ordered PbSe0.2Te0.8 (R-3m), -3% uniaxial strain along [11-20] by MACE-MPA-0 (machine-learned potential) -> strain energy 4.099 meV/atom, σ (uniaxial, tension positive) -1.259 GPa
AlTaO4 (C2/m), +4.5% uniaxial strain along [010] by PET-MAD-S 1.6 (machine-learned potential) -> strain energy 20.67 meV/atom, σ (uniaxial, tension positive) 12.27 GPa
FeCoNi2 (R-3m), -1.5% biaxial strain in the (0001) plane by EAM (force field) -> strain energy 5.891 meV/atom, average in-plane stress (tensile positive) -5.901 GPa
Sc2InAlO6 (R3), +2% biaxial strain in the (0001) plane by PBEsol -> strain energy 10.36 meV/atom, average in-plane stress (tensile positive) 7.692 GPa